formula, symmetry, case, method, remark, result
zinc-blende GaSb, -, "Rh incorporated on the Ga sublattice (Rh_Ga), μ_i = μ_i(pure element) for every species", r²SCAN+rVV10 with HSE06 band edges, an unsure finite-size correction; a lower state may be missing; not checked against measurements, formation energy (E_F = E_g/2) 1.29 eV; q minimizing the formation energy E_f(q) at E_F = E_g/2 above the VBM 0.00 e
Hf-N bond breaking at the oxidized surface of hafnium nitride (modeled by the cluster HfF3-NHHf(OH)3) by an aqueous F⁻ etchant, -, "with 3 extra explicit water molecules and 1 M etchant, route where the new group first attaches to the metal", B3LYP-D4/C-PCM, "this method missed its lab check; the metal has fewer neighbors than in many solids, so may react far more easily than its film; the metal may hold too few waters; ωB97M-V's barriers on metals are below measured ones; forms with a further bridge, which can be much lower, were left out", free-energy increase ΔG at 25 °C between the two states identified by ωB97M-V as setting the barrier 86.2 kJ mol⁻¹
CH2CO* on Rh(100), -, -, RPBE//rev-vdW-DF2, the same calculation in rev-vdW-DF2 missed its lab check, "chemisorption or physisorption energy (negative if bound) -1.23 eV; energy of formation from CH4(g), H2O(g) and H2(g) 2.72 eV"
monoclinic HfO2, P21/c, "interstitial Mg, charge +2", PBEsol, -, 4th shortest Mg–O interatomic distance 2.02 angstrom; k_stretch(Mg–O) for the 4th nearest O 3.7 eV/Å²; 5th shortest Mg–O interatomic distance 2.10 angstrom; k_stretch(Mg–O) for the 5th nearest O 1.7 eV/Å²; shortest Mg–Hf interatomic distance 2.51 angstrom; spring constant for stretching between magnesium and the closest hafnium atom 10.0 eV/Å²
Zn-Hf co-doped wurtzite AlN with 16.7% Zn and 16.7% Hf on the cation sites, -, "(0001) epitaxial film, biaxial strain of +3%, alloy modelled by one Al32Zn8Hf8N48 SQS, spatially uniform P reversal passing through hexagonal BN-like layers", HSE06 on r²SCAN+rVV10 geometries, -, computed energy band gap (at the transition state) 1.9 eV
clean Mo(110) surface, -, "C atom (bonded to 3 H and C; C-C 1.52 Å) of intact adsorbed Ru(EtCp)2, adsorbed at an areal density of 0.89/nm²", PBEsol ΔSCF on r²SCAN+rVV10 geometries, "its lab check passed, but had no case like this; partly dissociated, with a bond stretched by over 18%", "C 1s binding energy (referenced to the Fermi level, calibrated to one measured line) 284.86 eV"
low-density amorphous InGaZnO4 (4.75 g/cm³), -, "O atom (neighbours Zn at 1.98 Å (which has 4 O), In at 2.10 Å (4 O), Zn at 2.11 Å (4 O), In at 2.17 Å (5 O); 2.49 Å from the defect) at an O vacancy (charge +2; the missing O was bonded to 1 In, 1 Ga and 1 Zn; nearest metals Ga at 2.1 Å, In at 2.5 Å, Zn at 2.5 Å, In at 3.3 Å and Ga at 3.4 Å)", LAK with a full core hole on r²SCAN geometries, such values missed their lab check; a learned potential made the glass, "O K-edge absorption onset shift relative to the same atom without the defect 0.13 eV; O K-edge XANES centroid shift (same atom, with defect minus without) -0.39 eV"
"single Al adatom at an A-type step on Al(111) with 50% Zn in the edge row, at every other site", -, -, transition-state theory on RPBE with r²SCAN+rVV10's prefactor, "the same calculation in r2SCAN+rVV10 missed its lab check on barriers; the adatom is metastable, as it's lower once it enters or rearranges the surface; the added element's arrangement is assumed; the prefactor is assumed, and may be tenfold off; only a scale, as the barrier is under 3 kT", rate constant k(25 °C) per path for descent of the step by the exchange mechanism 3e+12 s⁻¹; rate constant k(100 °C) per path for descent of the step by the exchange mechanism 3e+12 s⁻¹; rate constant k(250 °C) per path for descent of the step by the exchange mechanism 2.9e+12 s⁻¹; rate constant k(400 °C) per path for descent of the step by the exchange mechanism 2.9e+12 s⁻¹
"Si0.5Ge0.5(100)-(2×1), with one Cl on each dimer atom", -, "C atom (in CH3AlCl; bonded to 3 H and Al) of reacted AlMe2Cl (split into CH3AlCl2 (with Cl from the slab, on Cl) and CH3 (on Si)), coverage 0.82 per nm²", r²SCAN+rVV10, one random arrangement of the alloy; other products may be lower, d(C–H) 1.09 angstrom; d(C–Al) 1.93 angstrom; Δz above the uppermost heavy atom of the adsorbate-free surface 2.3 angstrom
additional lanthanum atom in the amorphous Y2O3 matrix, -, E_F − E_VBM = E_g/2, HSE06 on r²SCAN geometries, not checked against measurements; a learned potential made the glass; this method may prefer other sites, stable charge state q 3 e
dissociation of adsorbed CH2C(CH)CH2 into CH2C(C)CH2* and H* on Al-terminated NiAl(100), -, -, rev-vdW-DF2, "an H atom lies under the surface at this top, so a lower path may exist; a much lower path may exist", r(C···H) of the scissile bond in the transition structure 1.77 angstrom; TS imaginary mode frequency with a frozen slab (absolute value) 101 cm⁻¹; q_Bader(ads) at the TS -2.89 e; ZPVE correction to the forward barrier height -0.13 eV
breaking of the Ge–H bond in GeH3-H by aqueous NH2O⁻, -, "explicit solvation by 3 extra waters, 1 molar etchant, direct channel, not via an adduct", LC-ωPBE-D3(BJ)/SMD//B3LYP-D4, this method missed its lab check; the change with temperature is unreliable; a lower path may exist; ωB97M-V's barriers for Ge and SiGe are far above those from measured etch rates, base-10 logarithm of the per-bond Eyring rate in s⁻¹ at 80 °C and an etchant concentration of 1 mol L⁻¹ -6.7
the gas-phase protolysis WF4I2 + HI → WF3I3 + HF, -, -, PBE0-D3(BJ)//ωB97X-D3(BJ), the same calculation in ωB97M-V missed its lab check on transition metals' reaction enthalpies, 298 K reaction enthalpy 39.2 kJ mol⁻¹
reaction SiH3N(CH3)2* → SiH2N(CH3)2* + H* on Si-terminated IrSi(011) (axes b < a < c) precovered with 2.5 CH2CHCH2 per nm², -, lateral cell area: 1.57 nm², rev-vdW-DF2, "this method missed its lab check on clean surfaces' barriers; the layer rearranges into a higher form than its reference, and a lower one may exist; it may split as it lands", activation energy from the adsorbed reactant 0.12 eV
bare m-ZrO2(-111) surface, -, "ordered monolayer of the alcohol C4H10O (R-OH → RO* + H*, R = butyl, H* on a surface anion)", rev-vdW-DF2, "this kind of calculation missed its lab check; at one density or more, protons moved, so the layer isn't quite the equation's product", "molecular surface concentration (2.25 or 4.51, whichever has the lower energy per molecule) 2.25 molecules/nm²"
free-standing (001) slab of polar orthorhombic (Pca21) Hf0.5Zr0.5O2 with 4 cation layers, -, "spontaneous polarization along c, Hf and Zr on alternating atomic planes, 1 × 2 lateral cell, positive face gains and negative face loses 1 O²⁻ per 53 Å²", r²SCAN+rVV10, not checked against measurements; it may have no barrier to the lower form; only metastable; the k-mesh can miss a band edge, "electron affinity χ of the positively poled surface, referenced to the bulk conduction band minimum 3.11 eV"
polar o-Hf0.5Zr0.5O2 co-doped on the cation sublattice with Ge (3.12%) and Ti (3.12%), -, "all stresses relaxed to zero, one SQS model Hf15Zr15GeTiO64, homogeneous (not domain-wall) switching with polar and spacer layers swapped", r²SCAN+rVV10, this method missed its lab check; another path to the same state is lower; real films switch at far lower fields, "homogeneous-switching coercive field from the path's steepest slope, forward 12.0 MV/cm; intrinsic coercive field from max. dE/dP along the path, backward switching 12.1 MV/cm"
amorphous InGaZnO_x (In/Ga/Zn molar ratio 2/3/1), -, "O atom (bonded to 1 In and 2 Ga; 3.55 Å from the defect) at interstitial H (charge -1; as a hydroxyl; nearest metals Ga at 2.3 Å, Ga at 2.4 Å, In at 2.7 Å, In at 2.8 Å and In at 3.0 Å)", HSE06 on r²SCAN geometries, "such values missed their lab check; a learned potential made the glass; metals trap two of the electrons, and in HSE06 such forms are almost never as stable as charge +1; includes a lasting rearrangement of the glass", ¹⁷O quadrupolar coupling constant C_Q 4.32 MHz
CuAu-I ordered InGaAs2, P-4m2, "Be on Ga's site next to Si on In's site, an ordered alloy, in its lowest form at each charge", HSE06, not checked against measurements, "formation energy change ΔE_form of the defect in charge state 0 for a -1.5% hydrostatic change in cell volume -179 meV; formation energy change ΔE_form of the defect in charge state 0 for a +1.5% hydrostatic change in cell volume 170 meV; formation enthalpy change of the defect in charge state 0 with -2% equibiaxial strain in the (001) plane -214 meV; formation enthalpy change of the defect in charge state 0 with +2% equibiaxial strain in the (001) plane 206 meV; change in defect formation energy at -1% strain under uniaxial stress along [100] of the tetragonal cell for charge state 0, most favorable orientation -53 meV; change in defect formation energy at +1% strain under uniaxial stress along [100] of the tetragonal cell for charge state 0, most favorable orientation 50 meV"
gaseous SO2(OH), -, name: hydroxodioxosulfur, binary-encounter-Bethe (BEB) theory on G0W0 levels//ωB97X-D3(BJ), not checked against measurements, energy of the electron-impact ionisation cross-section maximum 95 eV
vacant O site near the boundary between Al2O3 and In0.5Ga0.5As(110), -, "2.5 Å into the amorphous Al2O3 from interface 2, the lower (110) face of In0.5Ga0.5As against Al2O3, at a site bonded to 3 Al, Fermi level at the VBM of In0.5Ga0.5As, against O2 molecules", HSE06, one site in one model; includes a wider rearrangement of the stack; not converged with the cell's size; a lower structure may be missing; not checked against measurements, formation energy (q = +2) 4.99 eV
hexagonal La2O3, P-3m1, "Hf on La's site next to a vacancy of La, charge +1, spin 1/2, about C1 symmetry, nucleus: O with 1 O at 1.33 Å and 5 La at 2.75 to 2.95 Å, 1.33 Å from the atom with the most spin", DD-PBE0 on HSE06 geometries, "a lower, rearranged state exists; the sign means little, as η is near 1", oxygen-17 quadrupole coupling constant (QCC) -13.6 MHz
vapor-phase conversion of PtF6 and SiH2I2 into PtF5I and SiH2FI by exchange of ligands, -, -, PBE0-D3(BJ)//ωB97X-D3(BJ), not checked against measurements; DFT didn't confirm the whole path; strong spin-orbit coupling is left out, relative enthalpy of the triplet transition state for step 2 of 2 at 298 K (separated reactants = 0) -167.0 kJ mol⁻¹
GaN (P63mc) with Hf on 1.39% of the Ga sites (6.1×10²⁰ cm⁻³), -, "periodic array of neutral dopants, at the undoped r2SCAN lattice, no spin-orbit coupling", TASK on r²SCAN geometries, not checked against measurements, "dopant-induced VB edge shift (host-core reference) -0.048 eV; VBM spectral weight 97 %; Hf share of the VB edge 0.2 %; ΔE_CBM (doped minus undoped, host cores aligned) -0.022 eV; conduction-band-edge spectral weight after doping 99 %; atom-projected weight of Hf at the conduction band edge E_C 0.3 %"
TiAl, "P4/mmm, #123", "CuAu-type (L1_0), balanced biaxial tension within (100), zero stress normal to the plane", r2SCAN, "run without spin, though a magnetic state lies lower at the highest stress", strain along the plane normal under 10% biaxial strain -11.8 %; strain along the plane normal under 10.5% biaxial strain -12.6 %; strain along the plane normal under 11% biaxial strain -13.6 %; strain along the plane normal under 12% biaxial strain -16.6 %
dissociation of Ir(CH2CHCH2)(CO)3* into Ir(CH2CHCH2)(CO)2* and CO* on the Ir(211) surface precovered with CO at 7.7 nm⁻², -, lateral cell area: 1.82 nm², harmonic transition-state theory on r²SCAN+rVV10//rev-vdW-DF2, "the same calculation in rev-vdW-DF2 missed its lab check on clean surfaces' barriers; an adsorbed state may be short-lived; it may split as it lands; may be too fast, as any rise to the separated fragments isn't counted", log10 of the forward rate constant in s⁻¹ at 200 °C 12.3; log10 of the forward rate constant in s⁻¹ at 300 °C 12.4; log10 of the forward rate constant in s⁻¹ at 400 °C 12.5
α-cristobalite SiO2(101) with 4.9 single silanols per nm², -, "band of the rock of CH3 bonded to N (the 2nd highest in wavenumber of 3 such; 3 modes per cell) at the reacting site after the step La-O-H* + Hf(NMe2)4 → La-O-Hf(NMe2)3* + HNMe2 (earlier: LaCp3 binds at O-H and loses Cp as CpH, then H2O replaces the grafted group's Cp with OH, releasing CpH (twice)), 1.6 nm² cell", PBEsol, "not checked against measurements; another conformer than in r2SCAN+rVV10; other bonds also changed, which the equation doesn't show; the product may have lower forms; rough, from few k-points", "I_IR per cell (in-plane, x + y) 8.7 km/mol"
amorphous InGaZnO_x (In/Ga/Zn molar ratio 3/1/1), -, "O atom (bonded to 3 In and 1 Zn; 3.08 Å from the defect) at an O vacancy (charge +2; the missing O was bonded to 3 In; nearest metals In at 2.2 Å, In at 2.5 Å, In at 3.1 Å, Ga at 3.5 Å and In at 3.5 Å)", r2SCAN, such values missed their lab check; a learned potential made the glass, ¹⁷O quadrupolar coupling constant C_Q 2.08 MHz; EFG asymmetry parameter η 0.39
amorphous In-Ga-Zn oxide (In:Ga:Zn = 5:1:3), -, "In atom (bonded to 6 O; 2.75 Å from the defect) at interstitial H (charge +1; as a hydroxyl; nearest metals In at 2.6 Å, In at 2.6 Å, In at 2.7 Å, In at 2.7 Å and In at 2.8 Å)", LAK on r²SCAN geometries, "such values missed their lab check, which had only other elements; a learned potential made the glass", C_Q(¹¹⁵In) -117 MHz
ZrSi2, "Cmcm, #63", "vacancy-assisted Y migration, on Zr's site, paired with a Zr vacancy, axes c < a < b", r2SCAN, this method missed its lab check, activation energy of diffusion at a fixed vacancy concentration 4.96 eV
"loss of one H atom from adsorbed HCHO to the Ru(0001) surface, leaving HCO* and H*, at a CH2CHCH2 precoverage of 2.9 per nm²", -, lateral cell area: 1.02 nm², harmonic transition-state theory on r²SCAN+rVV10//rev-vdW-DF2, the same calculation in rev-vdW-DF2 missed its lab check on clean surfaces' barriers, log10 of the forward rate constant in s⁻¹ at 200 °C 12.3; log10 of the forward rate constant in s⁻¹ at 300 °C 12.4; log10 of the forward rate constant in s⁻¹ at 400 °C 12.6
amorphous In-Ga-Zn oxide (In:Ga:Zn = 2:1:2), -, "O atom (bonded to 2 Ga and 1 Zn at 1.83 to 1.96 Å), defect-free, quenched sample 7", r2SCAN, such values missed their lab check; a learned potential made the glass, ¹⁷O quadrupolar coupling constant C_Q 4.87 MHz; EFG asymmetry parameter η 0.76